{"compound": "C1 Sc3 Zn1", "space_group": "Cmcm, #63", "method": "r2SCAN+rVV10", "average volume per atom [Å³/atom]": 18}
{"compound": "In1 Nb1 S2", "system": "thin film exposing the (11-20) face, roughly 8 angstroms thick", "method": "r²SCAN", "computed E_g [eV]": 0.0}
{"compound": "Cd2 S1 Te4 Zn3", "space_group": "Cm, #8", "system": "H_i× center, 40-atom supercell, referenced to the pure elements", "method": "PET-OMAD-S (machine-learned potential)", "ΔE_f [eV]": 0.5}
{"compound": "C1 Ge3 Si1", "space_group": "Cm, #8", "system": "Al_Si center (next to 1 C), 7.14% Al substitution", "method": "PBEsol", "electronic density of states near the Fermi level (within about 0.4 eV) [states/eV per atom]": 0.088}